Formula, Symmetry, Theory, Mean atomic volume [Å^3/atom]
Co8InGaAl6, "Fmmm, no. 69", PET-OMat-S (machine-learned potential), 12.1